* Si(110) surface with each topmost Si atom bonded to one H atom, etch step (*Si)(*SiH)2SiCl + H2O(g) → (*Si)(*SiH)SiCl(OH) + *SiH2 (H2O breaking the Si-Si chain bond), in-plane cell area of 1.25 nm²: transition-state theory on HSE06-D3(BJ)//r2SCAN+rVV10 (remark: r2SCAN+rVV10 missed its lab check on barriers) log₁₀ of the barrier-crossing rate (s⁻¹ per free site) from the gas phase at 25 °C and 1 Torr -37.1, log₁₀ of the barrier-crossing rate (s⁻¹ per free site) from the gas phase at 250 °C and 1 Torr -20.1, log₁₀ of the barrier-crossing rate (s⁻¹ per free site) from the gas phase at 600 °C and 1 Torr -10.9, log10(k/s⁻¹) for barrier crossing from the adsorbed state at 25 °C -31.3, log10(k/s⁻¹) for barrier crossing from the adsorbed state at 250 °C -13.5